Simulation summary

1. NaTlS₂ [R3̄m]: r²SCAN heat of formation -0.69 eV/atom